First-principles data

| formula | space group | functional | result |
|---|---|---|---|
| FrAgPaSe3 | Cmcm | r²SCAN+rVV10 | total magnetic moment per atom 0.0 μB per atom |
| monoclinic C5H8F4N2O | C2/c, #15 | HSE06 | theoretical minimum direct band gap 6.42 eV; theoretical E_gap with SO coupling 6.41 eV |
| tetragonal HoBi2O4Br | P4/mmm, #123 | r2SCAN | size of the O NMR quadrupolar coupling CQ 3.95 MHz; highest-frequency O NQR line 1.06 MHz; Vzz(Br) 4.50 ×10²¹ V/m²; EFG asymmetry parameter η at the Br site 0.00; size of the Br NMR quadrupolar coupling CQ 33.6 MHz; highest-frequency Br NQR line 16.8 MHz |
| Cs2Pd3USe6 | Fmmm | r²SCAN+rVV10 | electron m* (∥ a) 0.78 m0; effective mass of electrons along the crystallographic c axis 1.3 m0; electron effective mass along the b axis 11 m0 |
| triclinic Ca2La2MgTi3O12 | P1, #1 | r2SCAN | average Bader charge of Ca 1.61 e; average Bader charge of La 2.15 e; average Bader charge of Mg 1.75 e; average Bader charge of Ti 2.32 e; average Bader charge of O -1.35 e |
| orthorhombic LaCu2Sn | Pmmn, #59 | r2SCAN | mean atomic volume 21 A^3/atom |
| Rb4Cu3PuCl12 | Fmmm | r²SCAN+U+rVV10 | magnetic moment at the Pu site 4.12 μB |
| orthorhombic W10Si3B3 | Fmm2, #42 | r2SCAN | N(EF) with SOC 0.52 per eV per atom; cohesive energy Ec including the spin-orbit interaction 6.95 eV atom⁻¹ |